Simulation summary

Within LDA, the (100) surface of ordered CdS0.4Se0.6 (space group Imm2, No. 44) (6.3 Å slab) is found to have a calculated band gap of 1.5 eV. Within MACE-MPA-0 (machine-learned potential), Ta3Nb2Pt (space group Cmmm, No. 65) is found to have a Voigt–Reuss–Hill shear modulus of 69.91 GPa, a Hill Young's modulus EH of 190.1 GPa, a max. Γ phonon freq. (computed cell) of 212.7 cm⁻¹, a VRH Poisson's ratio of 0.360, a polycrystalline longitudinal elastic wave velocity vl of 4.703 km/s and a polycrystalline shear wave velocity of 2.202 km/s. A vanadium-for-Ti substitution (site 1 of 2) in La2Ti2SiO9 (space group C2/m, No. 12) (on 1 of 4 sublattice sites) was studied in r2SCAN, where its largest atomic spin magnetic moment equals 0.910 Bohr magnetons. LaFeIrSi2 (space group I-4m2) was studied in PBEsol, where its C33 equals 195.1 GPa, its C44 equals 101.8 GPa, its VRH Poisson's ratio equals 0.242, its polycrystalline longitudinal elastic wave velocity vl equals 5.479 km/s, its polycrystalline shear wave velocity equals 3.195 km/s and its Debye temperature derived from elastic moduli equals 413.8 K. Within vdW-DF3-opt1, ordered Ag8Si0.5Ge0.5 (space group C2/m, No. 12) (remark: doubtful: it includes the strain energy of another functional's geometry) is found to have a mixing energy relative to Ag8Ge and Ag8Si in the I4/mmm structure of 0.239 meV per atom. Within r2SCAN, the (11-20) surface of La2FePdO6 (space group R-3, No. 148) (11.3 Å slab) (remark: not the ground state) is found to have a N(E) within ~0.2 eV of EF of 0.111 states/eV per atom, a degree of spin polarisation around EF of 98.14 % and a largest atomic spin magnetic moment of 3.612 Bohr magnetons. The (10-10) surface of La2Pd6Zn (space group P-3m1) (9.9 Å film) was studied in BEEF-vdW (remark: doubtful: it includes the strain energy of another functional's geometry), where its γ_surf equals 1.3 J/m^2. Mg3MoN4 (space group C2/m) was studied in HSE06, where its calculated minimum direct energy gap equals 3.433 eV. Within WC, the (110) surface of La2ScAg (space group P4mm) (5.0 Å film) is found to have a N(E) within ~0.2 eV of EF of 1.345 states/eV per atom. Within SOGGA, K2SrCr2O8 (space group R-3m, No. 166) (remark: doubtful) is found to have a directionally averaged hole effective mass (harmonic mean) of 2.521 m₀. Zr4GaSnC2 (space group P-6m2, No. 187) was studied in r2SCAN, where its N(E) within ~0.4 eV of EF equals 0.303 states/eV per atom. The (11-20) surface of Ag3Cu2 (space group R-3m, No. 166) (11.1 Å slab) was studied in r2SCAN+D4, where its vacuum work function equals 4.2 eV.